[B1WC] Rb3NbSeTe3 (space group R3m), -1.2% biaxial strain in the (0001) plane: computed band gap Eg = 2.05 eV
[DFT (r2SCAN)] tetragonal InAl2P2As (space group I-4m2), -1.2% uniaxial strain along [110]: strain-induced change in total energy = 0.799 meV per atom, uniaxial stress (tension positive) = -0.911 GPa
[DFT (PBEsol)] monoclinic LiAuSb2 (space group C2/m) (remark: doubtful: it relaxed to a cell whose proportions differ from the given one's by over 8%): min. optical phonon freq. at Γ (imag. as negative) = 67.37 cm⁻¹
[DFT (PBEsol)] Gd3CoSn (space group Pm-3m): bulk modulus B = 56 GPa
[hybrid DFT (HSE06)] orthorhombic Cs2Y2CaMgSe6 (space group Amm2): computed band gap Eg = 3.16 eV
[DFT (r2SCAN)] Zr4Al7B (space group P-6m2): ΔHf = -0.41 eV/atom
[DFT (r2SCAN)] body-centered cubic W, +0.5% uniaxial strain along [111]: ρλ perpendicular to the c-axis = 8.912 10⁻¹⁶ Ω m², ρλ product along [001] = 9.038 10⁻¹⁶ Ω m², strain-induced change in total energy = 0.288 meV per atom, uniaxial stress (tension positive) = 1.435 GPa
[LDA (VWN)] alpha-SnS (space group Pnma), -0.75% uniaxial strain along [010]: computed band gap Eg = 0.86 eV; vs expt.: unstrained SnS (herzenbergite, Pnma): band gap 1.1 eV (indirect)